Simulation summary

Within DFT-PBEsol, Zr6Cr3Ir2Pt (space group Cmmm, No. 65) is found to have a lowest zone-centre optic mode frequency (negative when imaginary) of 71.95 cm⁻¹.
TaZr2W2Mo (space group Amm2) was studied in DFT-PBEsol, where its volume per atom equals 17.5 Å³/atom.
FePt2Cu (space group P4/mmm, No. 123) was studied in SOGGA, where its net magnetization equals 0.85 μB per atom.
Within DFT-r2SCAN, Ta2Nb2CN (space group P3m1, No. 156) (biaxial ε∥ = +1%, (11-20) plane) (remark: without LO-TO splitting) is found to have a maximum zone-center phonon frequency (no LO-TO splitting) of 637 cm⁻¹.
Within DFT-HSE06, ordered AgAlS0.5Se1.5 (space group C2, No. 5) (uniaxial strain ε = +1.2% along [100]) is found to have a calculated direct gap Eg,dir of 2.487 eV.
Within DFT-r2SCAN, MgPd2Ga (space group P4/mmm, No. 123) (remark: doubtful: it relaxed to a cell whose proportions differ from the given one's by over 8%) is found to have a stiffness matrix element C13 of 126.4 GPa, a stiffness matrix element C33 of 144.6 GPa, a stiffness matrix element C44 of 66.38 GPa, a Poisson's ratio (Voigt–Reuss–Hill average) of 0.382, an isotropic aggregate VP of 4.575 km s⁻¹ and an aggregate shear-wave velocity VS of 1.998 km s⁻¹.
ordered Sn0.5Ge0.4Si0.1 (space group Imm2, No. 44) (applied [001]–[100] shear of +2.25%) was studied in DFT (LDA), where its mean density of states in a window of roughly ±0.2 eV centred on EF equals 0.100 states/eV per atom, its E_strained − E_unstrained equals 1.649 meV per atom and its shear stress component equals 0.846 GPa.
Within r2SCAN+D3(BJ), cubic perovskite CsVF3 is found to have a me* of 1.52 m_e.
Within DFT-PBEsol, SrAgGa (space group Imm2, No. 44) (remark: without LO-TO splitting) is found to have a maximum zone-center phonon frequency (no LO-TO splitting) of 160 cm⁻¹.
AgIn2Sn (space group P4mm, No. 99) was studied in DFT-HSE06, where its mean density of states in a window of roughly ±0.2 eV centred on EF equals 0.348 states/eV per atom, its Voigt–Reuss–Hill shear modulus equals 8.41 GPa, its polycrystalline Young's modulus (Hill) equals 23.83 GPa, its stiffness matrix element C11 equals 54.89 GPa, its stiffness matrix element C12 equals 49.41 GPa and its stiffness matrix element C13 equals 39.68 GPa.
Within DFT-r2SCAN, Mo3Rh2Pt (space group P4/mmm) (remark: doubtful) is found to have an intraband plasma frequency ωp (E ∥ c) of 5.035 eV.
PNO (space group I212121, No. 24) (uniaxial strain ε = -0.8% along [100]) was studied in DFT-r2SCAN, where its E_strained − E_unstrained equals 0.267 meV per atom and its stress along the uniaxial loading direction (positive for tension) equals -0.840 GPa.